Simulation summary

Calculations on Ti3FeIr2 in P4/mmm with r2SCAN yield an E_f of -0.73 eV per atom. Calculations on Y6C2NTe3 in C2/m with r2SCAN yield an unscreened Drude plasma frequency ħω_p of 2.69 eV, a smallest eigenvalue of the unscreened plasma frequency tensor of 1.76 eV, a lowest plasmon excitation energy of 0.93 eV, a spectral width of the transmission window above the plasmon of 0.32 eV, a solar absorptivity of the opaque material of 67 % and a VLT (10 nm film) of 43 %.